At the GFN1-xTB (tight binding) level, Se8SiTi3 in #12 shows a bulk modulus K of 72 GPa. At the rSCAN level, HgI (dimercury diiodide) in #216 (remark: doubtful: it includes the strain energy of another functional's geometry) shows a total energy with respect to the I4/mmm structure of 358.5 meV atom⁻¹. At the DFT (PBEsol) level, CaTaNb2O6 in Amm2 shows a longest Nb bond length in the first coordination shell of 2.173 Å. At the DFT-LDA level, CSZn3 in #47 shows a computed band gap of 0.00 eV. At the DFT (PBE) level, AlGaPt8Y2 in #65 shows a mean density of states in a window of roughly ±0.4 eV centred on EF of 0.389 states/eV per atom. At the MACE-MPA-0 (machine-learned potential) level, Pb3Se2Te in #15 shows an E_form of -0.51 eV per atom. At the BLYP level, B2AlSb3 in P3m1 shows a volume of 23.3 Å³/atom. According to DFT (PBEsol), C5Ge3Si7Sn in #6 (+1.5% biaxial strain in the (010) plane, other dimensions held) has a mean density of states in a window of roughly ±0.4 eV centred on EF of 0.203 states/eV per atom, a strain energy per atom of 5.345 meV atom⁻¹ and a half-trace of the in-plane stress tensor (compression negative) of 4.129 GPa.